First-principles data

A neutral interstitial O atom in ZnAg3 intermetallic (P63/mmc, #194) (Ag-rich limit, 24-atom supercell) was studied in DFT (PBEsol), where its formation enthalpy equals -0.37 eV.
Within DFT (PBE), a (0 1 0)-oriented surface of SnGeSi4 (Imm2, #44) (4.0 Å layer with hydrogen surface passivation) is found to have an ionisation energy of 4.81 eV.
Within hybrid DFT (HSE06), a sheet of TiSn2S3Se3 (R3) (1 layer) is found to have a calculated band gap of 0.81 eV.
N substituting for As (next to 4 Ga) in indium gallium aluminum arsenide (InGa2AlAs4) (R3m, #160) (sublattice concentration 1/16) was studied in DFT (PBE), where its substitution energy E_sub equals 1.75 eV.
A neutral Ag-on-In antisite in chalcopyrite AgInSe2 (I-42d) (32-atom cell, from the pure elements) was studied in DFT (r2SCAN), where its formation enthalpy equals 2.53 eV.
Within PET-OMat-S (machine-learned potential), a neutral Ti vacancy defect in hafnium zirconium titanium nitride (HfZrTiN3) (P3m1, #156) (24-atom simulation cell, with respect to the elemental phases) is found to have a formation enthalpy of 2.87 eV.
Within LDA (VWN), Zr8Nb4CN11 (P-3m1, #164) is found to have a D(E) averaged from about 0.4 eV below to about 0.4 eV above E_F of 0.357 states/eV per atom.
aluminum indium gallium arsenide (Al2InGa3As6) (Cm, #8) was studied in GFN1-xTB (tight binding), where its volume equals 23.3 Å^3/atom.
Within DFT (PBE), Cd substituting for In in InGaAlP3 (P3m1) (1 in 4) (remark: doubtful: the moment doesn't fit the electron count, so bands are partly filled on this k-mesh) is found to have a calculated max. energy gap near E_F of 0.883 eV and a calculated HOMO-LUMO gap of 0.000 eV.
A (10-10)-oriented surface of tantalum nitride (TaN) (P63/mmc, #194) (12.5 Å thick film) was studied in DFT (PBE), where its D(E) averaged from about 0.2 eV below to about 0.2 eV above E_F equals 0.288 states/eV per atom.
A neutral interstitial N atom in lithium copper oxide (Li3Cu2O4) (C2/m, #12) (27-atom simulation cell, with respect to the elemental phases) was studied in MACE-MPA-0 (machine-learned potential), where its formation enthalpy equals 2.93 eV.
Within DFT (PBE), Al2SbP (Cm, #8) is found to have a mean interatomic distance between phosphorus and its 4 nearest neighbouring atoms of 2.419 Å and a mean interatomic distance between antimony and its 4 nearest neighbouring atoms of 2.665 Å.
Within DFT (PBE), a neutral S-on-P antisite (site 2 of 2) in SnPS3 (Pc) (40-atom cell) is found to have a calculated max. energy gap near E_F of 1.216 eV and a calculated HOMO-LUMO gap of 0.289 eV.
Within PET-OMat-S (machine-learned potential), Hf3ZrCN (Amm2, #38) is found to have a formation energy per atom of -0.98 eV per atom.
Within DFT-LDA, a thin film exposing the (0001) face of Fe3Co2 intermetallic (thickness ≈ 8 Å, indexed as {111} in the underlying cubic cell, Pd substituted for the outermost Co) is found to have a D(E) averaged from about 0.2 eV below to about 0.2 eV above E_F of 1.133 states/eV per atom, a spin polarisation of the electronic states near the Fermi level of -70.28 % and a largest local spin magnetic moment μ_spin of 2.757 Bohr magnetons.
Within DFT (PBE), a (11-20)-oriented surface of NiAs-type CrSb (P63/mmc, #194) (6.0 Å thick film) is found to have a magnetic moment of 1.53 Bohr magnetons per atom.
A (0 1 0)-oriented surface of RhPbBi intermetallic (Ima2, #46) (6.7 Å thick film) was studied in revPBE, where its D(E) averaged from about 0.2 eV below to about 0.2 eV above E_F equals 0.416 states/eV per atom.
Pd4AgCuIn2 intermetallic (Pm, #6) was studied in SevenNet-0 (machine-learned potential), where its volume equals 16.5 Å^3/atom.
Within DFT (PBEsol), a (0 1 0)-oriented surface of MoPt2 intermetallic (Immm, #71) (9.8 Å thick film) is found to have an electron work function of 5.01 eV.
Within vdW-DF, the (110) surface of AlScGaN3 (I4mm) (6.5 Å film) (remark: doubtful: it includes the strain energy of another functional's geometry) is found to have a surface energy σ of 0.91 J/m2.
Within DFT (PBEsol), palladium bismuth sulfide (Pd3Bi2S2) (R-3m, #166) is found to have a D(E) averaged from about 0.4 eV below to about 0.4 eV above E_F of 0.447 states/eV per atom.
A two-dimensional crystal of lead selenide (PbSe) was studied in WC, where its effective mass of electrons equals 0.12 m_e.
Within DFT (PBE), a (10-10)-oriented surface of tantalum niobium carbide (TaNbC2) (R-3m, #166) (5.4 Å thick film) is found to have a D(E) averaged from about 0.2 eV below to about 0.2 eV above E_F of 0.373 states/eV per atom.
Within rigid-ion Morse (force field), calcium titanium tin oxide (Ca2TiSnO6) (I4/m, #87) is found to have a maximum phonon frequency at Γ (simulation cell) of 889.0 cm-1.